Computed values

compound; space group; method; remark; result
scandium vanadium hydride ScVH2; Pmmm, orthorhombic; GGA-PBEsol; -; "density of states N(E) averaged over approximately EF ± 0.2 eV 0.556 states/eV per atom; average vF 2.573 10⁵ m/s"
MgZn5Se3Te3; P3m1; PBE+U; doubtful: the differences between the cells may be largely numerical noise or rounding; conduction-band effective mass 0.13 m_0